Calculated properties

Calculations on PrNi2Ga3 [Cmcm] with r²SCAN yield an elastic shear modulus of 56 GPa and a modulus of elasticity of 144 GPa.
With r2SCAN+rVV10, we obtain for Ir3Te8 [R-3] an elastic shear modulus of 59 GPa and a modulus of elasticity of 142 GPa.
Calculations on Sc10As3Te3 [P-62m] with GGA-PBEsol yield an elastic shear modulus of 48 GPa and a modulus of elasticity of 122 GPa.
With r2SCAN+rVV10, we obtain for ordered CdGeAs1.5P0.5 [C2] an elastic shear modulus of 33 GPa and a modulus of elasticity of 84 GPa.
With r2SCAN+rVV10, we obtain for AgAsS [Pnma] an elastic shear modulus of 10 GPa and a modulus of elasticity of 29 GPa.
Calculations on zircon-type NbBO4 with r²SCAN yield an elastic shear modulus of 158 GPa and a modulus of elasticity of 399 GPa.
Calculations on TaTi9Ca9NaSi10O50 [P1] with r2SCAN+U yield an elastic shear modulus of 74 GPa and a modulus of elasticity of 187 GPa.
With r²SCAN, we obtain for Mg4Ag2Ga5 [P2/m] an elastic shear modulus of 24 GPa and a modulus of elasticity of 63 GPa.